{"compound": "rhombohedral ordered Hf0.5Zr0.5Ge", "space_group": "No. 166", "method": "optB88-vdW", "average DOS within approximately ±0.4 eV of the Fermi level [states/eV per atom]": 0.274}
{"compound": "trigonal Pt2In3", "space_group": "No. 164", "system": "Ni_In (11-fold site), 1 of 18 replaced", "method": "r²SCAN", "average DOS within approximately ±0.4 eV of the Fermi level [states/eV per atom]": 0.328}
{"compound": "tetragonal ordered W0.5Mo0.5Al", "space_group": "No. 99", "system": "W_Mo^0, 32-atom supercell", "method": "r2SCAN+SOC", "average DOS within approximately ±0.4 eV of the Fermi level [states/eV per atom]": 0.475}
{"compound": "tetragonal Be12Au", "space_group": "No. 139", "system": "In_Au, 1 of 4 replaced", "method": "GGA-PBEsol", "average DOS within approximately ±0.4 eV of the Fermi level [states/eV per atom]": 0.252}
{"compound": "alpha-NbPd3", "method": "rMS-RPBEl", "average DOS within approximately ±0.4 eV of the Fermi level [states/eV per atom]": 0.481}
{"compound": "rhombohedral Sb", "system": "Pt_Sb, 1 of 32 replaced", "method": "BEEF-vdW", "average DOS within approximately ±0.4 eV of the Fermi level [states/eV per atom]": 0.326}
{"compound": "1T-CrSe2", "method": "r2SCAN+rVV10", "average DOS within approximately ±0.4 eV of the Fermi level [states/eV per atom]": 0.510, "spin polarisation of the electronic states near the Fermi level [%]": 52.69, "maximum site-projected spin moment [Bohr magnetons]": 2.843}
{"compound": "orthorhombic AuCu5", "space_group": "No. 65", "system": "V_Cu^0 (site 2 of 3), 36-atom supercell", "method": "HSEsol", "average DOS within approximately ±0.4 eV of the Fermi level [states/eV per atom]": 0.224}
{"compound": "tetragonal Zr2Ru3In", "space_group": "No. 123", "method": "HISS", "average DOS within approximately ±0.4 eV of the Fermi level [states/eV per atom]": 0.277}
{"compound": "La3Pd4", "space_group": "R-3", "system": "Ba substituting for La, 1 in 12", "method": "rev-vdW-DF2", "average DOS within approximately ±0.4 eV of the Fermi level [states/eV per atom]": 0.575}
{"compound": "monoclinic ZrTaO4", "space_group": "No. 14", "method": "HSE", "average DOS within approximately ±0.4 eV of the Fermi level [states/eV per atom]": 0.397}
{"compound": "CaPdNi2", "space_group": "R-3m", "system": "neutral Ni vacancy, 36-atom cell", "method": "HSE12", "average DOS within approximately ±0.4 eV of the Fermi level [states/eV per atom]": 0.210, "spin polarisation of the electronic states near the Fermi level [%]": -5.88, "net spin magnetization integrated over the cell [Bohr magnetons]": 12.05, "maximum site-projected spin moment [Bohr magnetons]": 0.988}
{"compound": "tetragonal Cs2TcBr4I2", "space_group": "No. 139", "system": "V_Cs^0, 36-atom supercell", "method": "r2SCAN+SOC", "remark": "doubtful: a missing or small moment may come from starting with too little spin, or none", "average DOS within approximately ±0.4 eV of the Fermi level [states/eV per atom]": 0.820}
{"compound": "tetragonal Ti5Ta3N4", "space_group": "No. 99", "method": "r²SCAN", "average DOS within approximately ±0.4 eV of the Fermi level [states/eV per atom]": 0.635}
{"compound": "orthorhombic Fe3PtPd2", "space_group": "No. 65", "system": "V_Pt^0, 36-atom supercell", "method": "optPBE-vdW", "average DOS within approximately ±0.4 eV of the Fermi level [states/eV per atom]": 0.810, "spin polarisation of the electronic states near the Fermi level [%]": -53.02, "net spin magnetization integrated over the cell [Bohr magnetons]": 57.71, "maximum site-projected spin moment [Bohr magnetons]": 2.911}
{"compound": "Si2Te3", "system": "neutral Te-on-Si antisite (4-fold site) in a sheet, 30-atom cell", "method": "GGA-PBEsol", "average DOS within approximately ±0.4 eV of the Fermi level [states/eV per atom]": 0.308}
{"compound": "Sr2Mg3GaSn4", "space_group": "P-4m2", "system": "neutral Ga-on-Sn antisite (site 2 of 3), 30-atom cell", "method": "HISS", "remark": "doubtful", "average DOS within approximately ±0.4 eV of the Fermi level [states/eV per atom]": 0.222}
{"compound": "tetragonal NbV2Ga2", "space_group": "No. 127", "system": "neutral vanadium-on-Nb antisite defect, 30-atom supercell", "method": "GGA-PBEsol", "average DOS within approximately ±0.4 eV of the Fermi level [states/eV per atom]": 0.626}
{"compound": "Cu3Si", "space_group": "Pmmn", "method": "GGA-PBEsol", "average DOS within approximately ±0.4 eV of the Fermi level [states/eV per atom]": 0.263}
{"compound": "rhombohedral Pt2AgSn4", "space_group": "No. 166", "system": "Sb_Sn (4-fold site), 1 of 16 replaced", "method": "r²SCAN", "average DOS within approximately ±0.4 eV of the Fermi level [states/eV per atom]": 0.347}
{"compound": "rhombohedral Nb3N2", "space_group": "No. 167", "system": "V_N^0, 40-atom supercell", "method": "r²SCAN", "average DOS within approximately ±0.4 eV of the Fermi level [states/eV per atom]": 0.426}
{"compound": "MnFeCu2Te4", "space_group": "P-42m", "method": "HSE", "remark": "not the ground state", "average DOS within approximately ±0.4 eV of the Fermi level [states/eV per atom]": 0.232, "spin polarisation of the electronic states near the Fermi level [%]": 91.39, "maximum site-projected spin moment [Bohr magnetons]": 4.134}
{"compound": "tetragonal ordered MgIn4.5Ga0.5", "space_group": "No. 123", "method": "r²SCAN", "average DOS within approximately ±0.4 eV of the Fermi level [states/eV per atom]": 0.395}
{"compound": "rhombohedral Hf2Nb2VC5", "space_group": "No. 160", "system": "Mo_V, 1 of 4 replaced", "method": "GGA-PBEsol", "average DOS within approximately ±0.4 eV of the Fermi level [states/eV per atom]": 0.317}
{"compound": "tetragonal Ca2Ni4InSb3", "space_group": "No. 115", "system": "Sb_Ni^0 (site 2 of 3), 30-atom supercell", "method": "LDA", "average DOS within approximately ±0.4 eV of the Fermi level [states/eV per atom]": 0.489}
{"compound": "cubic HfMoCr4", "space_group": "No. 216", "method": "HISS", "average DOS within approximately ±0.4 eV of the Fermi level [states/eV per atom]": 0.524}
{"compound": "triclinic TiMo3Se7Te", "space_group": "No. 1", "method": "HSE", "average DOS within approximately ±0.4 eV of the Fermi level [states/eV per atom]": 0.241}
{"compound": "tetragonal K2VFCl4", "space_group": "No. 123", "system": "Vac_K^0, 32-atom supercell", "method": "r2SCAN+rVV10", "average DOS within approximately ±0.4 eV of the Fermi level [states/eV per atom]": 0.237, "spin polarisation of the electronic states near the Fermi level [%]": 100, "net spin magnetization integrated over the cell [Bohr magnetons]": 7, "maximum site-projected spin moment [Bohr magnetons]": 1.449}
{"compound": "monoclinic ordered TaMoS1.5Se2.5", "space_group": "No. 8", "method": "rev-vdW-DF2", "average DOS within approximately ±0.4 eV of the Fermi level [states/eV per atom]": 0.382}
{"compound": "monoclinic SrCd2SbBi", "space_group": "No. 8", "method": "r²SCAN", "average DOS within approximately ±0.4 eV of the Fermi level [states/eV per atom]": 0.047}
{"compound": "tetragonal VRh", "space_group": "No. 123", "system": "Ru_V, 1 of 16 replaced", "method": "TM", "remark": "doubtful: the cells may be in different spin or electronic states, so their differences needn't come from the stated change", "average DOS within approximately ±0.4 eV of the Fermi level [states/eV per atom]": 1.013}
{"compound": "trigonal Rh2Pd", "space_group": "No. 164", "method": "r²SCAN", "average DOS within approximately ±0.4 eV of the Fermi level [states/eV per atom]": 1.540}